Simulation summary

reaction MoCpN(CO)* → MoCp(CO)* + N* on Mo(110)
functional: harmonic transition-state theory on rev-vdW-DF2
remark: this method missed its lab check on barriers
log10 of the forward rate constant in s⁻¹ (200 °C): 4.2
log10 of the forward rate constant in s⁻¹ (300 °C): 5.8
log10 of the forward rate constant in s⁻¹ (400 °C): 6.9

the reaction Mo(NH2)Cl2* → Mo(NH2)Cl* + Cl* on Mo/N-terminated β-Mo2N(001)
functional: harmonic transition-state theory on optB88-vdW//rev-vdW-DF2
remark: the same calculation in rev-vdW-DF2 missed its lab check on barriers
log10 of the forward rate constant in s⁻¹ (200 °C): 12.4
log10 of the forward rate constant in s⁻¹ (300 °C): 12.4
log10 of the forward rate constant in s⁻¹ (400 °C): 12.5

the reaction cyclo[CCCH2CHCHCHCHCH]* → cyclo[CCCH2CCHCHCHCH]* + H* on Al/Ir-terminated IrAl(110)
functional: harmonic transition-state theory on optB88-vdW//rev-vdW-DF2
remark: the same calculation in rev-vdW-DF2 missed its lab check on barriers
log10 of the forward rate constant in s⁻¹ (200 °C): -1.6
log10 of the forward rate constant in s⁻¹ (300 °C): 1.0
log10 of the forward rate constant in s⁻¹ (400 °C): 2.8
log10 of the backward rate constant in s⁻¹ (300 °C, per site at unit coverages): 5.9

CCHCCHCHCC(ads) → CHCCHCHCC(ads) + C(ads) on Ru(10-11)
functional: harmonic transition-state theory on RPBE//rev-vdW-DF2
log10 of the forward rate constant in s⁻¹ (200 °C): 3.7
log10 of the forward rate constant in s⁻¹ (300 °C): 5.4
log10 of the forward rate constant in s⁻¹ (400 °C): 6.6
log10 of the backward rate constant in s⁻¹ (300 °C, per site at unit coverages): -0.3

Ta(HF)NF2* decomposition to TaNF2* and HF* over the N-terminated (10-11) facet of epsilon-TaN
functional: harmonic transition-state theory on RPBE//rev-vdW-DF2
remark: freeing the products takes more than this barrier; a reactant or product has no intact minimum; further bonds break past the saddle
log10 of the forward rate constant in s⁻¹ (200 °C): 12.5
log10 of the forward rate constant in s⁻¹ (300 °C): 12.6
log10 of the forward rate constant in s⁻¹ (400 °C): 12.6

reaction of adsorbed N,N'-diisopropylacetamidinate with adsorbed CH3CH2OH to give adsorbed N,N'-diisopropylacetamidine and adsorbed CH3CH2O on Co(0001), HiPr-amd: N,N'-diisopropylacetamidine, iPr-amd: N,N'-diisopropylacetamidinate
functional: harmonic transition-state theory on optB88-vdW//rev-vdW-DF2
remark: the same calculation in rev-vdW-DF2 missed its lab check on barriers
log10 of the forward rate constant in s⁻¹ (200 °C, per site at unit coverages): 10.8
log10 of the forward rate constant in s⁻¹ (300 °C, per site at unit coverages): 10.9
log10 of the forward rate constant in s⁻¹ (400 °C, per site at unit coverages): 10.9
log10 of the backward rate constant in s⁻¹ (300 °C, per site at unit coverages): 8.8

the reaction Ti(cyclo[CCHCHCHCH])(CH3)2(Cp)* → Ti(CH3)2(Cp)* + cyclo[CCHCHCHCH]* on Al-terminated Al3Ti(110)
functional: harmonic transition-state theory on rev-vdW-DF2
remark: this method missed its lab check on barriers; the barrier may be too low, as DFT didn't follow the whole path
log10 of the forward rate constant in s⁻¹ (200 °C): 3.7
log10 of the forward rate constant in s⁻¹ (300 °C): 5.5
log10 of the forward rate constant in s⁻¹ (400 °C): 6.7
log10 of the backward rate constant in s⁻¹ (300 °C, per site at unit coverages): 5.1

HCHO* → HCO* + H* on the Si-terminated CoSi2(111) surface
functional: harmonic transition-state theory on r2SCAN+rVV10//rev-vdW-DF2
remark: the same calculation in rev-vdW-DF2 missed its lab check on barriers
log10 of the forward rate constant in s⁻¹ (200 °C): 7.4
log10 of the forward rate constant in s⁻¹ (300 °C): 8.5
log10 of the forward rate constant in s⁻¹ (400 °C): 9.2
log10 of the backward rate constant in s⁻¹ (300 °C, per site at unit coverages): 6.0
log10 of the reaction probability per collision from the gas (300 °C): 0.0

elementary step cyclo[CH2CH2CH2CH2CH2CH2CH2CH2]* → cyclo[CH2CH2CH2CH2CH2CH2CH2CH]* + H* over Si-terminated PtSi(011) (lattice parameters b < a < c)
functional: harmonic transition-state theory on optB88-vdW//rev-vdW-DF2
remark: the same calculation in rev-vdW-DF2 missed its lab check on barriers
log10 of the forward rate constant in s⁻¹ (200 °C): -0.6
log10 of the forward rate constant in s⁻¹ (300 °C): 1.6
log10 of the forward rate constant in s⁻¹ (400 °C): 3.2
log10 of the backward rate constant in s⁻¹ (300 °C, per site at unit coverages): -6.0
log10 of the reaction probability per collision from the gas (300 °C): -8.6

H atom transfer from adsorbed COOH to the Si-terminated (112) surface of tetragonal MoSi2, leaving CO2*
functional: harmonic transition-state theory on RPBE//rev-vdW-DF2
log10 of the forward rate constant in s⁻¹ (200 °C): 12.6
log10 of the forward rate constant in s⁻¹ (300 °C): 12.7
log10 of the forward rate constant in s⁻¹ (400 °C): 12.7
log10 of the backward rate constant in s⁻¹ (300 °C, per site at unit coverages): 4.7

Si2H6* → SiH3SiH2* + H* on Si-terminated C54-TiSi2(111) with preadsorbed CH3CH(CH3)O at 4.4 nm⁻², 1.36 nm² of surface per periodic cell
functional: harmonic transition-state theory on rev-vdW-DF2
remark: this method missed its lab check on clean surfaces' barriers; the surface itself rearranges; the layer rearranges into a lower form than its reference; an adsorbed state may be short-lived; the layer has a lower arrangement that the search missed; counts from the reactant's rearranged layer; the top may be too high, as its layer is in a higher form than the reactant's; the search may have missed a lower arrangement of the layer; the barrier may be far too high, as the top wasn't joined to the reactant; no saddle, as the path falls straight to the products; further bonds break past the saddle
log10 of the forward rate constant in s⁻¹ (200 °C): -0.3
log10 of the forward rate constant in s⁻¹ (300 °C): 1.3
log10 of the forward rate constant in s⁻¹ (400 °C): 2.4

the reaction AlH2Cl* → AlH2* + Cl* on Al-terminated RuAl(100)
functional: harmonic transition-state theory on optB88-vdW//rev-vdW-DF2
remark: the same calculation in rev-vdW-DF2 missed its lab check on barriers
log10 of the forward rate constant in s⁻¹ (200 °C): 7.6
log10 of the forward rate constant in s⁻¹ (300 °C): 8.4
log10 of the forward rate constant in s⁻¹ (400 °C): 9.0
log10 of the backward rate constant in s⁻¹ (300 °C, per site at unit coverages): 9.3
log10 of the reaction probability per collision from the gas (300 °C): 0.0

elementary step AlH3Cl* + TaCl4* → TaHCl4* + AlH2Cl* on Al-terminated Al3Ta(110)
functional: harmonic transition-state theory on r2SCAN+rVV10//rev-vdW-DF2
remark: the same calculation in rev-vdW-DF2 missed its lab check on barriers; the program warned about an electronic state; a lower path, on which other bonds change too, may exist
log10 of the forward rate constant in s⁻¹ (200 °C, per site at unit coverages): 2.2
log10 of the forward rate constant in s⁻¹ (300 °C, per site at unit coverages): 4.1
log10 of the forward rate constant in s⁻¹ (400 °C, per site at unit coverages): 5.5

dissociation of Al(CH3CH(CH2)CH3)F* into Al(CH3CH(CH2)CH3)* and F* on Al/Ni-terminated NiAl(110)
functional: harmonic transition-state theory on optB88-vdW//rev-vdW-DF2
remark: the same calculation in rev-vdW-DF2 missed its lab check on barriers
log10 of the forward rate constant in s⁻¹ (200 °C): 5.5
log10 of the forward rate constant in s⁻¹ (300 °C): 7.0
log10 of the forward rate constant in s⁻¹ (400 °C): 8.0
log10 of the backward rate constant in s⁻¹ (300 °C, per site at unit coverages): 13.1

bond scission of adsorbed CH3NH2 that gives CH3NH* and H* on rhodium (111)
functional: harmonic transition-state theory on optB88-vdW//rev-vdW-DF2
remark: the same calculation in rev-vdW-DF2 missed its lab check on barriers
log10 of the forward rate constant in s⁻¹ (200 °C): 1.3
log10 of the forward rate constant in s⁻¹ (300 °C): 3.4
log10 of the forward rate constant in s⁻¹ (400 °C): 4.9
log10 of the backward rate constant in s⁻¹ (300 °C, per site at unit coverages): 4.1
log10 of the reaction probability per collision from the gas (300 °C): -1.9

reaction SiH2Br* → SiHBr* + H* on Si-terminated ZrSi2(021) (axes c < a < b)
functional: harmonic transition-state theory on optB88-vdW//rev-vdW-DF2
remark: the same calculation in rev-vdW-DF2 missed its lab check on barriers
log10 of the forward rate constant in s⁻¹ (200 °C): 7.1
log10 of the forward rate constant in s⁻¹ (300 °C): 8.1
log10 of the forward rate constant in s⁻¹ (400 °C): 8.8
log10 of the backward rate constant in s⁻¹ (300 °C, per site at unit coverages): 5.5